DFT results

Compound	Symmetry	Case	Theory	Remark	Valence band maximum below the vacuum level [eV]
LiH2N	C2/c	sheet, 1 layer	HSE06+D3	-	5.22
ThNAt	No. 129	2D slab, 3 layers	r2SCAN+rVV10	-	5.81
SrGaAlSe4	P4/nbm	(101) surface, 9.6 Å film	HSE12	-	6.53
stannite-type Cu2HgSiTe4 (100)	-	12.2 Å film	hybrid DFT (HSE06)	-	5.01
Cu2SiS3 (100)	No. 44	10.9 Å film	hybrid DFT (HSE06)	-	6.05
MgCd2S3	Cmc21	(010) surface, 7.1 Å film	WC	-	6.07
NaSO4 (001)	No. 2	5.8 Å film	DFT-LDA	-	7.10
NiV2F12	No. 2	2D slab, 2 layers	rVV10	-	8.19
Ge2AlTaO6	-	point defect Bi(Ge) in a sheet, 1 in 6	LDA+U	doubtful	3.69
In2ZrCl6 (001)	No. 12	17.2 Å film	DFT (r2SCAN)	-	6.87
ordered GeS0.5Te0.5	No. 26	2D slab, 4 layers	DFT-LDA	doubtful	4.23
TaTi2O6 (001)	No. 136	4.5 Å film	hybrid DFT (HSE06)	-	4.90
Cd2HgS2Se (010)	No. 44	8.4 Å film	rev-vdW-DF2	-	5.68
CdGeO3 (cadmium metagermanate)	No. 15	(001) face, 10.5 Å film	DFT-LDA	-	6.81
SrCa2Te3 (010)	No. 71	16.1 Å film	optB88-vdW	-	4.75
BaZnSe2 (101)	No. 84	8.5 Å film	DFT (r2SCAN)	-	5.55